A (001)-oriented surface of nickel trialuminide [Pnma] (t_film = 9.6 Å) was studied in GGA-PBEsol, where its N(E) within ~0.2 eV of EF equals 0.408 states/eV per atom.

The (100) surface of LaIr2In2 [I4/mmm] (8.6 Å film) was studied in BEEF-vdW, where its N(E) within ~0.2 eV of EF equals 0.668 states/eV per atom.